Task: estimate the r²SCAN result for ZnTeSe2 in I-43m.
Answer: bulk modulus B_0 15 GPa

When Ga2S3 (β, hexagonal, P63mc) is measured, the electron mobility is 28 cm²/(V s).
Task: estimate the AMSET (r2SCAN's bands fitted to HSE06's, with spin-orbit coupling) result for monoclinic Ga2S3 in Cc (temperature: 300, bands: hse06, carriers: electrons, doping: 19).
Answer: μ_n at room temperature from AMSET 96 cm²/Vs, AMSET-calculated n-type mobility at room temperature along the axis with the second-highest mobility 83 cm²/Vs, Fröhlich scattering fraction for electrons in the impurity-free crystal at room temperature 96 %, intrinsic electron–polar-phonon scattering rate at room temperature 61.0 per ps, AMSET-calculated mobility at room temperature for an electron concentration of 10¹⁹ cm⁻³ 122 cm²/Vs and σ (AMSET, n_e = 10¹⁹ cm⁻³, T = 300 K) 196 S/cm